First-principles data

Task: estimate the r²SCAN result for Ti substituting for Ru at the metastable form of the coincidence interface of RuAl(110) with O-terminated α-quartz SiO2(0001) (substituting for Ru 0.6 Å from the interface plane, one solute atom per 1.26 nm², matched at 10:6 surface cells, rotated by 0°, SiO2 strained by 1.1% and -1%) (remark: not checked against measurements; an idealized interface, with no sites tried inside the SiO2; the partner has distorted; the clean interface may be only metastable; the host has moments that may be an artifact; the interface was relaxed in a higher electronic state).
Answer: bulk-to-segregation-site energy difference for the solute, substitutional in bulk RuAl as reference (negative = exothermic segregation) -1.89 eV

Q: What does r²SCAN give for substitutional Ti at the Ru site of the Σ5 (310)[001] symmetric tilt grain boundary in CsCl-type RuAl (substituting on the most compressed Ru site, one solute atom per 0.84 nm²) (remark: not checked against measurements)?
A: The bulk-to-segregation-site energy difference for the solute, substitutional in bulk RuAl as reference (negative = exothermic segregation) is 0.77 eV.

Task: estimate the r²SCAN result for Si replacing Ru at the coincidence heterointerface of RuAl(110) and the N-terminated (111) face of TiN (one solute atom per 1.64 nm², matched at 13:21 surface cells, rotated by 11.3°, TiN strained by 1.7% and -1.2%) (remark: not checked against measurements; an idealized interface, with no sites tried inside the TiN).
Answer: energy change on moving the solute from a substitutional site in bulk RuAl to the most stable segregation site -1.36 eV